Computed values

With r2SCAN meta-GGA, we obtain for TaNbSi2Sb2 (P4mm) a real permittivity ε′ at 633 nm of 19 and an imaginary part of the dielectric constant at a wavelength of 633 nm of 16.